Computed values

GaIn₃N₄ (space group I-42m), +1% biaxial strain parallel to (001)
functional: r2SCAN
(001) out-of-plane strain: -1.317 %

Cu₂GeMgTe₄ (space group I-42m), +4.5% biaxial strain parallel to (001)
functional: r2SCAN
(001) out-of-plane strain: -5.589 %

t-hafnium dioxide, -1.2% biaxial strain parallel to (001)
functional: r2SCAN
(001) out-of-plane strain: 0.559 %

AlBaGaSe₄ (space group P4/nbm), -1.5% biaxial strain parallel to (001)
functional: HSE06
(001) out-of-plane strain: 0.550 %

GeO₄Sn (space group I-4m2), -2.4% biaxial strain parallel to (001)
functional: r2SCAN
(001) out-of-plane strain: 2.887 %

AlCuNi₂ (space group I4/mmm), -1% biaxial strain parallel to (001)
functional: r2SCAN
(001) out-of-plane strain: 1.517 %

Al₄As₃P (space group P-4m2), +2% biaxial strain parallel to (001)
functional: r2SCAN
(001) out-of-plane strain: -1.963 %

Bi₂BrO₄Tm (space group P4/mmm), -1.5% biaxial strain parallel to (001)
functional: PBEsol
(001) out-of-plane strain: 1.281 %

chalcopyrite magnesium silicon nitride, +2% biaxial strain parallel to (001)
functional: r2SCAN
(001) out-of-plane strain: -3.106 %

TaPd2Al (space group P4/mmm), +2% biaxial strain in the (001) plane
functional: r2SCAN
(001) out-of-plane strain: -2.603 %

orthorhombic perovskite bismuth indate (space group Pna2₁), +2.4% biaxial strain parallel to (001)
functional: r2SCAN
(001) out-of-plane strain: -2.909 %

scheelite-type barium tungsten oxide (space group I4₁/a), +3% biaxial strain parallel to (001)
functional: r2SCAN
(001) out-of-plane strain: -2.908 %

BiMoSb (space group I4/mmm), +0.5% biaxial strain parallel to (001)
functional: r²SCAN+D3(BJ)
(001) out-of-plane strain: -0.652 %

Mg3BN3 (space group P4/mmm), -0.8% biaxial strain in the (001) plane
functional: r2SCAN
(001) out-of-plane strain: 0.306 %

CuPd₅Ti₂ (space group I4/mmm), -3.6% biaxial strain parallel to (001)
functional: r2SCAN
(001) out-of-plane strain: 3.995 %

IrPtSn₄ (space group P4/mmm), -0.8% biaxial strain parallel to (001)
functional: r2SCAN
(001) out-of-plane strain: 1.055 %

Be₂GeP₄Sn (space group I-4), -0.5% biaxial strain parallel to (001)
functional: HSE06
(001) out-of-plane strain: 0.361 %

MnCuZn6 (space group P4/mmm), -1% biaxial strain in the (001) plane
functional: r2SCAN
(001) out-of-plane strain: 1.840 %

BaSe₄W (space group I4₁/amd), -2% biaxial strain parallel to (001)
functional: r2SCAN
(001) out-of-plane strain: 0.923 %

Cl₄Fr₂I₂Mn (space group I4/mmm), +1% biaxial strain parallel to (001)
functional: r2SCAN
(001) out-of-plane strain: -3.496 %

B₂NP (space group I-42d), -2.4% biaxial strain parallel to (001)
functional: r2SCAN
(001) out-of-plane strain: 1.138 %

chalcopyrite ZGP (space group I-42d), -1% biaxial strain parallel to (001)
functional: r2SCAN
(001) out-of-plane strain: 0.874 %

Cu₂MnSe₄Si (space group I-42m), +1.6% biaxial strain parallel to (001)
functional: HSE06
(001) out-of-plane strain: -2.055 %

AuCa₄Cu (space group I422), +2% biaxial strain parallel to (001)
functional: r2SCAN
(001) out-of-plane strain: -1.593 %